Computed values

Formula; System; Method; Remark; ⁶⁷Zn quadrupolar coupling constant C_Q [MHz]; Electric field gradient asymmetry parameter
glassy InGaZnO4; "Zn atom (bonded to 4 O; to 5 O without the defect; 2.58 Å from the defect) at an O vacancy (charge +2; the missing O was bonded to 2 Ga and 1 Zn; nearest metals Ga at 2.3 Å, Zn at 2.6 Å, Ga at 3.0 Å, Ga at 3.4 Å and Zn at 3.4 Å)"; r2SCAN meta-GGA; "such values missed their lab check; a learned potential made the glass"; 31.7; 0.57